{"formula": "Na3LiS4", "sg": "Amm2", "xc": "SevenNet-0 (machine-learned potential)", "remark": "doubtful: it relaxed to a cell whose proportions differ from the given one's by over 8%", "lowest optical phonon at the zone centre (negative if imaginary) [cm⁻¹]": -34.69}